Simulation summary

r²SCAN run on Ni-decorated Σ11 (113)[1-10] STGB of FCC Cu, on Cu sites, solute coverage 4.72 atoms/nm² (remark: the solute's site lies off the boundary plane) finished: nearest-neighbor Ni-Cu distance (shortest) = 2.48 Å, Bader charge of the Ni solute = -0.08 e, solute-induced expansion normal to the boundary (relative to the clean boundary) = -0.06 Å